{"formula": "orthorhombic OsSnS (osmium tin sulfide)", "sg": "Pmn2_1", "case": "(100) surface, 7.6 Å film", "xc": "GGA-PBE", "remark": "doubtful: it includes the strain energy of another functional's geometry", "surface energy γ [J m⁻²]": 1.3}
{"formula": "monoclinic ordered In0.6Al0.4P0.4As0.6", "sg": "Cm", "xc": "GGA-PBEsol", "remark": "doubtful", "total (electronic + ionic) dielectric constant": 14}
{"formula": "Al5P3Sb2", "sg": "I-4m2", "xc": "GGA-PBEsol", "reciprocal of the direction-averaged inverse hole effective mass [m₀]": 0.259, "Hill-averaged shear modulus GH [GPa]": 36.94, "Hill-averaged Young's modulus [GPa]": 94.43, "stiffness matrix element C11 [GPa]": 129.6, "stiffness matrix element C12 [GPa]": 31.05}
{"formula": "monoclinic ordered MgGe0.5Si0.5N2", "sg": "P2_1", "case": "bismuth incorporated on the magnesium sublattice (site 1 of 2), 1 in 8", "xc": "r²SCAN", "a-axis lattice constant [Å]": 5.438, "unit-cell parameter b [Å]": 5.165, "cell length c [Å]": 6.615, "average of the 4 shortest interatomic distances from the doping site [Å]": 2.450, "ΔV/V (per-atom volumes) [%]": 4.181}
{"formula": "rhombohedral Ta2C (ditantalum carbide)", "sg": "R-3m", "case": "(11-20) surface, 7.7 Å film", "xc": "PET-OMAD-S (machine-learned potential)", "surface energy γ [J m⁻²]": 3.6}
{"formula": "(100) monoclinic Nb2CO2Se surface", "sg": "P2_1", "case": "16.3 Å film", "xc": "GGA-PBEsol", "calculated lowest direct band-gap energy E_dir [eV]": 0.737}
{"formula": "(110) tetragonal ordered Mg0.5Cd0.5Se surface", "sg": "I-42d", "case": "6.4 Å film", "xc": "PBE0@PBE", "calculated band gap [eV]": 3.7}
{"formula": "orthorhombic GaAl5P6 (gallium aluminum phosphide)", "sg": "Pmm2", "xc": "GGA-PBE", "average high-frequency dielectric constant": 8.523, "directionally averaged long-wavelength refractive index": 2.920}
{"formula": "tetragonal Sr2PbTiO6 (strontium lead titanium oxide)", "sg": "P4mm", "case": "vanadium incorporated on the titanium sublattice, 1 in 4", "xc": "PET-OMAD-S (machine-learned potential)", "substitution energy [eV]": 1.7}
{"formula": "monoclinic ordered In0.25Ga0.75Se0.5S0.5", "sg": "Pm", "case": "two-dimensional structure, 1 layer", "xc": "PBE+D3(BJ)", "mean nearest-neighbour (NN) spacing [Å]": 2.421, "thickness between the outermost atoms [Å]": 5.248, "a-axis lattice constant [Å]": 3.753, "unit-cell parameter b [Å]": 13.00}
{"formula": "BaSi (barium monosilicide)", "case": "(100)-cut slab, about 8 Å thick, with Ca for the outermost Ba", "xc": "GGA-PBEsol", "N(E) within ~0.2 eV of EF [states/eV per atom]": 0.654}
{"formula": "monoclinic ordered Cd0.25Hg0.25Zn0.5Se", "sg": "Pm", "xc": "GGA-PBE", "energy relative to the composition-weighted average of CdZnSe2 and HgZnSe2 in their R3m forms [meV per atom]": 0.608}
{"formula": "(100) rutile titania surface", "case": "11.5 Å film", "xc": "PW91", "calculated band gap [eV]": 2.1, "lab value": "bulk TiO2 (rutile, P42/mnm): band gap 3.0 eV"}
{"formula": "orthorhombic Y2Re2AlSb (yttrium rhenium aluminum antimonide)", "sg": "Amm2", "xc": "PET-OMat-S (machine-learned potential)", "mean atomic volume [Å^3/atom]": 21}
{"formula": "hexagonal RbSn2AsBr2", "sg": "P-6m2", "case": "selenium incorporated on the bromine sublattice, 1 in 8", "xc": "r²SCAN", "a-axis lattice constant [Å]": 4.224, "cell length c [Å]": 12.49, "average of the 6 shortest interatomic distances from the doping site [Å]": 3.272, "ΔV/V (per-atom volumes) [%]": -0.704}
{"formula": "trigonal ZrTiNbN3 (zirconium titanium niobium nitride)", "sg": "P3m1", "case": "(11-20) surface, 7.7 Å film", "xc": "GGA-PBEsol", "mean nearest-neighbour (NN) spacing [Å]": 2.058, "extent of the slab's atomic coordinates along the surface normal [Å]": 6.213, "shortest interatomic distance d_min [Å]": 1.966}
{"formula": "(10-10) hexagonal diamond elemental tin surface", "sg": "P6_3/mmc", "case": "8.0 Å film, hydrogen-capped", "xc": "PBE+D3", "electron affinity χ [eV]": 3.9}
{"formula": "rhombohedral ordered In0.5Ga0.5As0.75Sb0.25", "sg": "R3m", "case": "tin incorporated on the gallium sublattice (next to 3 As and 1 Sb), 12.5% Sn", "xc": "PBE+D3(BJ)", "N(E) within ~0.4 eV of EF [states/eV per atom]": 0.097}
{"formula": "monoclinic ordered InP0.6As0.4", "sg": "Cm", "case": "neutral vacancy on the indium sublattice (site 3 of 5), 30-atom cell", "xc": "GGA-PBEsol", "mean outward relaxation of the nearest neighbours around the defect [Å]": -0.263, "largest atomic shift in the host crystal [Å]": 0.511}
{"formula": "(11-20) rhombohedral PtCoOSe surface", "sg": "R3m", "case": "9.4 Å film", "xc": "GGA-PBE", "workfunction [eV]": 5.1}
{"formula": "trigonal Sn3S4TeSe", "sg": "P3m1", "xc": "GGA-PBE", "N(E) within ~0.4 eV of EF [states/eV per atom]": 0.198}
{"formula": "rhombohedral ordered NiS0.5Te0.5", "sg": "R3m", "case": "two-dimensional structure, 4 layers", "xc": "PBE+D3(BJ)", "N(E) within ~0.2 eV of EF [states/eV per atom]": 0.585}
{"formula": "orthorhombic MgMn2Ir intermetallic", "sg": "Ama2", "case": "(100) surface, 6.7 Å film", "xc": "GGA-PBE", "remark": "not the ground state", "total magnetic moment per atom [μB per atom]": 2.1}
{"formula": "monoclinic ZnP2O6 (zinc metaphosphate)", "sg": "C2/c", "xc": "PBE0@PBE", "calculated lowest direct band-gap energy E_dir [eV]": 7.473}
{"formula": "rhombohedral InAlS3 (indium aluminum sulfide)", "sg": "R3c", "xc": "MACE-MPA-0 (machine-learned potential)", "Hill-averaged shear modulus GH [GPa]": 31.63, "Hill-averaged Young's modulus [GPa]": 83.91, "stiffness matrix element C11 [GPa]": 136.7, "stiffness matrix element C12 [GPa]": 69.39, "stiffness matrix element C13 [GPa]": 47.99, "stiffness matrix element C33 [GPa]": 125.8}
{"formula": "TiTaSi4", "sg": "F222", "xc": "r²SCAN", "N(E) within ~0.4 eV of EF [states/eV per atom]": 0.260}
{"formula": "monoclinic Zr2TiNiSi4 (zirconium titanium nickel silicide)", "sg": "Pm", "case": "gallium incorporated on the silicon sublattice (10-fold site), 12.5% Ga", "xc": "GGA-PBEsol", "a-axis lattice constant [Å]": 5.093, "unit-cell parameter b [Å]": 3.722, "cell length c [Å]": 6.765, "average of the 10 shortest interatomic distances from the doping site [Å]": 2.647, "ΔV/V (per-atom volumes) [%]": 1.054}
{"formula": "(010) orthorhombic ordered InBr0.5I0.5 surface", "sg": "Amm2", "case": "9.3 Å film", "xc": "WC", "ionisation energy [eV]": 5.0}
{"formula": "(100) orthorhombic GaB2N3 surface", "sg": "Imm2", "case": "4.1 Å film", "xc": "GGA-PBEsol", "electron affinity χ [eV]": 4.7}
{"formula": "orthorhombic ordered Ge0.75Si0.25O2", "sg": "Pmmm", "case": "gallium incorporated on the germanium sublattice (site 3 of 3), 1 in 12", "xc": "r²SCAN", "a-axis lattice constant [Å]": 2.831, "unit-cell parameter b [Å]": 6.170, "cell length c [Å]": 6.189, "average of the 6 shortest interatomic distances from the doping site [Å]": 1.923, "ΔV/V (per-atom volumes) [%]": 0.625}
{"formula": "(100) γ-TaNO surface", "case": "18.6 Å film", "xc": "GGA-PBEsol", "mean nearest-neighbour (NN) spacing [Å]": 1.932, "extent of the slab's atomic coordinates along the surface normal [Å]": 17.12, "shortest interatomic distance d_min [Å]": 1.883}
{"formula": "tetragonal ordered CdTe0.5Se0.5", "sg": "P-4m2", "xc": "PET-MAD-S 1.6 (machine-learned potential)", "shear sound speed (polycrystalline) [km s⁻¹]": 1.558, "ΘD (elastic) [K]": 164.3}